Calculated properties

Compound; Space group; System; Theory; Remark; Result
Sn2TeSe6; C2/m; V_Se, 4i site, fractional coordinates 0.17, 0, 0.09, growth regime where this defect forms most readily; r2SCAN+rVV10 with HSE06 band edges; further charges may be stable; formation energy with Fermi level in mid gap 1.49 eV
AgHg2AlS4; I-42m; Ag_Hg, in the growth limit that most favours this defect; r2SCAN with HSE06 band edges; -; "formation energy with Fermi level at valence band top (charge +3) 0.94 eV; formation energy with Fermi level at valence band top (charge 0) 0.94 eV; formation energy with Fermi level at valence band top (charge -1) 1.17 eV"
Ca3PtSi3(010); C2/m; terminated by Ca3PtSi3 over Ca3PtSi3; r2SCAN; -; work function 3.51 eV
chalcopyrite cadmium germanium phosphide; -; V_Cd^{×}, Cd-rich regime; r2SCAN; -; formation energy 2.78 eV
silver thioarsenate; Pmn21; -; r2SCAN; -; formation energy -0.15 eV per atom
Mg2CdZnSe4; I-42m; In_Cd, in the growth limit that most favours this defect; r2SCAN+rVV10 with HSE06 band edges; further charges may be stable; formation energy with Fermi level in mid gap -0.14 eV
La4Zr3O12; P-1; (031) surface, ending in La4Zr3O12 over La4Zr3O12; r2SCAN; -; "filled surface states above valence top 0.36 eV; empty surface states below conduction bottom 0.29 eV; tensile surface stress averaged over directions 1.3 N/m"
Cs2Al2O(PO4)2(1-11); P-1; terminated by O over O and AlO; r2SCAN; -; "filled surface states above valence top 0.44 eV; tensile surface stress averaged over directions 0.2 N/m"